Q: What does DFT-LDA give for InRb2CsCl4 (#10)?
A: The heat of formation is -2.06 eV per atom.

Task: estimate the GW (G₀W₀@r2SCAN) result for Ba2SrCaS4 (P2/m).
Answer: calculated minimum direct band gap 3.814 eV

Task: estimate the HSE06 hybrid DFT result for ordered MgSe0.5Te0.5 (#166) (+1% uniaxial strain along [1-100], other dimensions held).
Answer: calculated band gap 1.12 eV

Q: What does GFN1-xTB (tight binding) give for Al4BP5 (#160)?
A: The lowest q = 0 optical phonon frequency ν_opt (minus sign if imaginary) is 67.11 cm-1.

Task: estimate the HSE06 hybrid DFT result for AuIr2Sc4 (#166).
Answer: density of states within about 0.2 eV of the Fermi energy 0.403 states/eV per atom

Q: What does HSE06 hybrid DFT give for AlIn3P3Sb (#160)?
A: The calculated band gap is 0.16 eV.

Q: What does SevenNet-0 (machine-learned potential) give for AuKICl (#160)?
A: The elastic stiffness c11 is 6.53 GPa, the elastic stiffness c12 is 5.53 GPa, the elastic stiffness c13 is 6.95 GPa, the elastic stiffness c33 is 15.44 GPa and the elastic stiffness c44 is -0.14 GPa.

Task: estimate the r2SCAN meta-GGA result for CoAu2In2 (P3m1).
Answer: heat of formation -0.03 eV per atom